PBEsol predicts that hexagonal Y2Ca2CSb2 (No. 187) has a ΔHf of -0.5 eV atom⁻¹.
vdW-DF-C09 predicts that orthorhombic AlB7P8 (No. 44) (remark: doubtful: it includes the strain energy of another functional's geometry) has a ΔHf of 0.2 eV atom⁻¹.
LDA gives hexagonal InTaSe2 (No. 187) (remark: doubtful: it includes the strain energy of another functional's geometry) a ΔHf of -0.7 eV atom⁻¹.
PBEsol gives hexagonal GeZrN2 (No. 187) a ΔHf of -0.5 eV atom⁻¹.
SCAN gives InVP2I2 (P-6m2) (remark: doubtful: it includes the strain energy of another functional's geometry) a ΔHf of -0.3 eV atom⁻¹.
r2SCAN predicts that Y4P2Te3 (P-6m2) has a ΔHf of -1.1 eV atom⁻¹.
MACE-MPA-0 (machine-learned potential) gives tetragonal Co2Fe2N (No. 123) a ΔHf of 0.0 eV atom⁻¹.
r2SCAN+rVV10 gives GeZn2O3 (Cm) (remark: doubtful: it includes the strain energy of another functional's geometry) a ΔHf of -1.4 eV atom⁻¹.
PET-OMat-S (machine-learned potential) predicts that monoclinic VW2S4Se2 (No. 8) (remark: doubtful: it includes the strain energy of another functional's geometry) has a ΔHf of -0.7 eV atom⁻¹.
PW91 predicts that Ti3VC2N2 (Cm) has a ΔHf of -1.4 eV atom⁻¹.
PBE gives rhombohedral Al3Cu2 (No. 166) (remark: doubtful: it includes the strain energy of another functional's geometry) a ΔHf of -0.1 eV atom⁻¹.
PBEsol predicts that rhombohedral NbTaLi2O6 (No. 146) (R3 ordering, 40% unlike pairs) (remark: doubtful: it includes the strain energy of another functional's geometry) has a ΔHf of -2.6 eV atom⁻¹.